Computed values

Calculations on CsLiMoO4 (cesium lithium molybdate) (space group No. 216) with r2SCAN yield a bulk elastic modulus of 37 GPa.

Calculations on (C6H8O4)(Br2) (space group P-1) with r2SCAN+D4 yield a ρ of 2.00 g/cm³ and an energy relative to competing phases of 274 meV per atom.

Calculations on U3Pt3Ga8 (space group No. 12) with r2SCAN yield a largest local moment of 2.56 μ_B, a spontaneous magnetization of 0.00 T, an abs(P(EF)) of 0.0 % and an energy gain of the FM state over the most stable alternative spin configuration of -37 meV per magnetic atom.

With r2SCAN+U, we obtain for NaNi2O4 (space group No. 166) a ρ of 4.43 g/cm³.